First-principles data

detailed balance with unit sticking on rev-vdW-DF2 gives BH2OH* on Mo(321) (remark: this method missed its lab check on binding energies) a log10 of the desorption rate constant in s⁻¹ (200 °C) of -4.9, a log10 of the desorption rate constant in s⁻¹ (300 °C) of -1.0 and a log10 of the desorption rate constant in s⁻¹ (400 °C) of 1.7.
detailed balance with unit sticking on rev-vdW-DF2 gives adsorbed SiCl2 on Si-terminated CoSi2(111) (remark: this method missed its lab check on binding energies) a log10 of the desorption rate constant in s⁻¹ (200 °C) of -6.1, a log10 of the desorption rate constant in s⁻¹ (300 °C) of -2.1 and a log10 of the desorption rate constant in s⁻¹ (400 °C) of 0.6.
detailed balance with unit sticking on rev-vdW-DF2 predicts that the Al(acac)(CH3)2/Ru(0001) adsorption complex (acac: acetylacetonate) (remark: this method missed its lab check on binding energies; a pose with a barely broken bond is lower; some starts fell apart, so it may be short-lived) has a log10 of the desorption rate constant in s⁻¹ (200 °C) of -3.2, a log10 of the desorption rate constant in s⁻¹ (300 °C) of 1.0 and a log10 of the desorption rate constant in s⁻¹ (400 °C) of 4.0.
detailed balance with unit sticking on rev-vdW-DF2 gives CH3OH on Si-terminated hexagonal MoSi2(10-11) (remark: this method missed its lab check on binding energies) a log10 of the desorption rate constant in s⁻¹ (200 °C) of 10.4, a log10 of the desorption rate constant in s⁻¹ (300 °C) of 11.4 and a log10 of the desorption rate constant in s⁻¹ (400 °C) of 12.1.
detailed balance with unit sticking on optB88-vdW//rev-vdW-DF2 gives the BH2OC(CH3)(CHC(CH3)(O)) surface species on Rh(111) (remark: the same calculation in rev-vdW-DF2 missed its lab check on binding energies; some starts fell apart, so it may be short-lived) a log10 of the desorption rate constant in s⁻¹ (200 °C) of 0.6, a log10 of the desorption rate constant in s⁻¹ (300 °C) of 3.8 and a log10 of the desorption rate constant in s⁻¹ (400 °C) of 6.1.
detailed balance with unit sticking on rev-vdW-DF2 gives HCN* on W(110) (remark: this method missed its lab check on binding energies) a log10 of the desorption rate constant in s⁻¹ (200 °C) of -20.9, a log10 of the desorption rate constant in s⁻¹ (300 °C) of -14.3 and a log10 of the desorption rate constant in s⁻¹ (400 °C) of -9.6.
detailed balance with unit sticking on RPBE//rev-vdW-DF2 gives [CH3][N]1[SiH]2[N]([CH3])[C]12[CH3] adsorbed on Ir(111) (remark: the same calculation in rev-vdW-DF2 missed its lab check on binding energies; a pose with a barely broken bond is lower; some starts fell apart, so it may be short-lived) a log10 of the desorption rate constant in s⁻¹ (200 °C) of 0.5, a log10 of the desorption rate constant in s⁻¹ (300 °C) of 4.2 and a log10 of the desorption rate constant in s⁻¹ (400 °C) of 6.7.
detailed balance with unit sticking on rev-vdW-DF2 predicts that Al(CH3CH(CH2)CH3)F2 on the Al-terminated Al3Ta(110) surface (remark: this method missed its lab check on binding energies) has a log10 of the desorption rate constant in s⁻¹ (200 °C) of -5.2, a log10 of the desorption rate constant in s⁻¹ (300 °C) of -1.1 and a log10 of the desorption rate constant in s⁻¹ (400 °C) of 1.7.
detailed balance with unit sticking on r2SCAN+rVV10//rev-vdW-DF2 gives cyclo[C(CH2CH3)CH2CH2CH2CH] adsorbed on Ni/Si-terminated NiSi(010) (axes b < a < c) (remark: the same calculation in rev-vdW-DF2 missed its lab check on binding energies) a log10 of the desorption rate constant in s⁻¹ (200 °C) of -5.0, a log10 of the desorption rate constant in s⁻¹ (300 °C) of -0.9 and a log10 of the desorption rate constant in s⁻¹ (400 °C) of 2.0.
detailed balance with unit sticking on optB88-vdW//rev-vdW-DF2 predicts that N(CH3)3 on Al/Co-terminated CoAl(110) (remark: the same calculation in rev-vdW-DF2 missed its lab check on binding energies) has a log10 of the desorption rate constant in s⁻¹ (200 °C) of 6.7, a log10 of the desorption rate constant in s⁻¹ (300 °C) of 8.4 and a log10 of the desorption rate constant in s⁻¹ (400 °C) of 9.5.
detailed balance with unit sticking on optB88-vdW//rev-vdW-DF2 predicts that atomic Cl adsorbed on Si-terminated C49-TiSi2(021) (axes a < c < b) (remark: the same calculation in rev-vdW-DF2 missed its lab check on binding energies) has a log10 of the desorption rate constant in s⁻¹ (200 °C) of -24.7, a log10 of the desorption rate constant in s⁻¹ (300 °C) of -17.8 and a log10 of the desorption rate constant in s⁻¹ (400 °C) of -13.1.
detailed balance with unit sticking on RPBE//rev-vdW-DF2 predicts that PtF6 on the silicon-terminated PtSi(011) surface, Miller index referred to axes b < a < c (remark: the same calculation in rev-vdW-DF2 missed its lab check on binding energies; some starts fell apart, so it may be short-lived) has a log10 of the desorption rate constant in s⁻¹ (200 °C) of -41.7, a log10 of the desorption rate constant in s⁻¹ (300 °C) of -31.6 and a log10 of the desorption rate constant in s⁻¹ (400 °C) of -24.5.
detailed balance with unit sticking on rev-vdW-DF2 gives Al(N(CH3)2)2(dmap) adsorbed on Al/Ni-terminated NiAl(110) (dmap: 1-dimethylamino-2-propoxide) (remark: this method missed its lab check on binding energies) a log10 of the desorption rate constant in s⁻¹ (200 °C) of -4.9, a log10 of the desorption rate constant in s⁻¹ (300 °C) of -0.4 and a log10 of the desorption rate constant in s⁻¹ (400 °C) of 2.7.
detailed balance with unit sticking on rev-vdW-DF2 predicts that SiI3CH2CHCH2 adsorbed on Si-terminated MnP-type RhSi(011) (axes b < a < c) (remark: this method missed its lab check on binding energies) has a log10 of the desorption rate constant in s⁻¹ (200 °C) of 4.7, a log10 of the desorption rate constant in s⁻¹ (300 °C) of 7.4 and a log10 of the desorption rate constant in s⁻¹ (400 °C) of 9.2.